Compound & Case & Functional & Remark & Result \\
\hline
bare α-Al2O3(0001) & surface Al atom (bonded to 3 O, and to F of the adsorbate; 0.2 Å above the adsorbate-free surface's top heavy atom) beside intact adsorbed CF4, coverage 0.73 per nm² & HSE06 ΔSCF on r2SCAN+rVV10 geometries & its lab check passed, but had no case like this; its calibration, in a metal, may not carry over & Al 2p3/2 XPS peak position on a binding-energy scale zeroed at the adsorbate-free surface's vacuum level and calibrated with one measured line 79.05 eV \\
clean AlN(10-10) & surface Al atom (bonded to 3 N, and to Cl of the adsorbate; 0.1 Å above the adsorbate-free surface's top heavy atom) beside reacted BCl3 (split into BCl2 (on Al and N) and Cl (on Al)), adsorbed at an areal density of 1.08/nm² & HSE06 ΔSCF on r2SCAN+rVV10 geometries & its lab check passed, but had no case like this; its calibration, in a metal, may not carry over; other products may be lower & Al 2p3/2 XPS peak position on a binding-energy scale zeroed at the adsorbate-free surface's vacuum level and calibrated with one measured line 77.58 eV \\
amorphous Si3N4 (NH2: 4.3 nm⁻², NH: 4.3 nm⁻²) & Al atom (bonded to 3 C, and to N of the surface) of intact adsorbed AlEt3, adsorbed at an areal density of 0.86/nm² & r2SCAN ΔSCF on r2SCAN+rVV10 geometries & its lab check passed, but had no case like this; one small patch, and a learned potential made the glass; the surface is metastable, as it has a lower form; its calibration, in a metal, may not carry over & Al 2p3/2 XPS peak position on a binding-energy scale zeroed at the adsorbate-free surface's vacuum level and calibrated with one measured line 75.72 eV \\
bare RuAl(110) & surface Al atom (bonded to 6 Ru and 3 Al, and to N, C and Co of the adsorbate; 0.2 Å below the adsorbate-free surface's top heavy atom) beside intact adsorbed Co(CO)3(NO), coverage 1.00 per nm² & RPBE ΔSCF on r2SCAN+rVV10 geometries & its lab check passed, but had no case like this; its calibration, in a metal, may not carry over; at best metastable, as a reacted form is lower & Al 2p3/2 core-electron binding energy (CEBE) from E_F on a scale anchored to one measured line 72.46 eV \\
silicon (100) surface in the 2×1 reconstruction with one fluorine atom bonded to each dimer atom & Al atom (in AlCl2; bonded to 2 Cl, and to 2 F of the surface) of reacted AlCl3 (split into AlCl2F (with F from the slab, on F) and Cl (on Si)), adsorbed at an areal density of 0.85/nm² & HSE06 ΔSCF on r2SCAN+rVV10 geometries & its lab check passed, but had no case like this; its calibration, in a metal, may not carry over; other products may be lower & Al 2p3/2 XPS peak position on a binding-energy scale zeroed at the adsorbate-free surface's vacuum level and calibrated with one measured line 81.45 eV \\
bare Al(111) & surface Al atom (bonded to 9 Al, and to O of the adsorbate; 0.1 Å above the adsorbate-free surface's top heavy atom; one of 3 alike) beside reacted O3 (split into 3 × O (on Al)), coverage 0.91 per nm² & RPBE ΔSCF on r2SCAN+rVV10 geometries & its lab check passed, but had no case like this; other products may be lower & Al 2p3/2 core-electron binding energy (CEBE) from E_F on a scale anchored to one measured line 73.13 eV; aluminum 2p3/2 core-electron binding energy shift (ΔCEBE) from the same level in the substrate 0.49 eV \\
amorphous SiO2 with 4.1 OH per nm² & Al atom (in C2H6Al; bonded to 2 C, and to 2 O of the surface) of reacted AlHMe2 (split into C2H6Al (on O) and H (on Si)), coverage 0.69 per nm² & PBEsol ΔSCF on r2SCAN+rVV10 geometries & its lab check passed, but had no case like this; one small patch, and a learned potential made the glass; the surface is metastable, as it has a lower form; its calibration, in a metal, may not carry over; other products may be lower & Al 2p3/2 XPS peak position on a binding-energy scale zeroed at the adsorbate-free surface's vacuum level and calibrated with one measured line 79.01 eV \\
gaseous tris(dimethylamido)aluminium dimer ([Al(NMe2)3]2) & Al atom (bonded to 4 N; one of 2 alike), isolated, in vacuum & r2SCAN ΔSCF on r2SCAN+rVV10 geometries & its lab check passed, but lacked some of these elements; its calibration, in a metal, may not carry over & vacuum-referenced Al 2p3/2 core-level binding energy calibrated against one experimental peak 78.37 eV \\
bare Rh(111) slab & Al atom (bonded to O and 2 C, and to 2 Rh of the surface) of intact adsorbed AlMe2(OiPr), adsorbed at an areal density of 1.01/nm² & PBEsol ΔSCF on r2SCAN+rVV10 geometries & its lab check passed, but had no case like this; partly dissociated, with a bond stretched by over 18%; its calibration, in a metal, may not carry over; at best metastable, as a reacted form is lower & Al 2p3/2 core-electron binding energy (CEBE) from E_F on a scale anchored to one measured line 72.72 eV \\
clean NiAl(110) & surface Al atom (bonded to 6 Ni and 4 Al, and to Br of the adsorbate; level with the adsorbate-free surface's top heavy atom) beside adsorbed atomic Br, adsorbed at an areal density of 1.08/nm² & r2SCAN ΔSCF on r2SCAN+rVV10 geometries & its lab check passed, but had no case like this; its calibration, in a metal, may not carry over & Al 2p3/2 core-electron binding energy (CEBE) from E_F on a scale anchored to one measured line 72.81 eV \\
O-covered Mo(110) (0.50 ML, threefold sites, 2×1) & Al atom (bonded to 3 C, and to O of the surface) of intact adsorbed AlEt3, adsorbed at an areal density of 0.89/nm² & PBEsol ΔSCF on r2SCAN+rVV10 geometries & its lab check passed, but had no case like this; its calibration, in a metal, may not carry over; at best metastable, as a reacted form is lower & Al 2p3/2 core-electron binding energy (CEBE) from E_F on a scale anchored to one measured line 72.46 eV \\
gaseous chlorodimethylaluminium (AlMe2Cl) & Al atom (bonded to 2 C and Cl), isolated, in vacuum & HSE06 ΔSCF on r2SCAN+rVV10 geometries & its lab check passed, but lacked some of these elements; its calibration, in a metal, may not carry over & vacuum-referenced Al 2p3/2 core-level binding energy calibrated against one experimental peak 80.43 eV \\